How well do first-principles methods describe YbAs (Fm-3m)?

C44: calculated: optB88-vdW 17.7 GPa; LDA 19.3 GPa; OFR2 21.4 GPa; BLYP 17.1 GPa; rev-vdW-DF2 17.7 GPa; vdW-DF-cx 17.7 GPa; revTPSS 18.3 GPa; GGA-PBE 16.2 GPa; BEEF-vdW 14.1 GPa; rVV10 17.5 GPa; PBE+D3 16.7 GPa; GGA-PBEsol 17.6 GPa; AM05 17.2 GPa; RPBE 15 GPa | measured: 47 GPa (NaCl structure, single crystal, Brillouin scattering)
Formation energy: calculated: r²SCAN -1.404 eV/atom; PBE0 -0.891 eV/atom; HSE -1.07 eV/atom; GGA-PBEsol -1.183 eV/atom; optB86b-vdW -1.203 eV/atom; BLYP -1.115 eV/atom; HSE06, corrected for spin-orbit coupling -1.132 eV/atom; r2SCAN+rVV10 -1.433 eV/atom; HSEsol -1.123 eV/atom; rev-vdW-DF2 -1.192 eV/atom; GGA-PBE -1.135 eV/atom; r2SCANh -1.281 eV/atom; LDA -1.219 eV/atom; AM05 -1.144 eV/atom | measured: -61.8 kcal/mol, or -1.34 eV/atom (formation enthalpy, NaCl structure)
Lattice constant a: calculated: PBE0 5.877 Å; B3LYP 5.961 Å; revPBE+D3 5.684 Å; r2SCAN-L 5.797 Å; vdW-DF-cx 5.716 Å; r²SCAN 5.777 Å; HSE 5.794 Å; BLYP 5.925 Å; GGA-PBE 5.806 Å; HSE06+D3 5.68 Å; LDA 5.623 Å; HSEsol 5.729 Å; GGA-PBEsol 5.696 Å; r2SCAN0 5.836 Å | measured: 5.698 Å (NaCl type)